{"compound": "Mg on Ga's site near the interface of amorphous HfO2 on amorphous InGa3Zn2O8", "system": "2.9 Å into the amorphous InGa3Zn2O8 from interface 1", "method": "TASK", "remark": "one site in one model; the same calculation in HSE06 missed its lab check", "E_t − E_v (+1/0), a-InGa3Zn2O8 [eV]": 0.04, "E_t − E_v (0/-1), a-InGa3Zn2O8 [eV]": 0.67}